Simulation summary

Compound & Space group & Functional & Shear modulus G [GPa] & Tensile modulus [GPa] \\
\hline
Ag$_{2}$ZrV$_{5}$Te$_{8}$ & P$\bar{1}$, triclinic & r2SCAN meta-GGA & 25 & 63 \\
Se$_{2}$S & P2/c, monoclinic & r²SCAN+rVV10 & 9 & 24 \\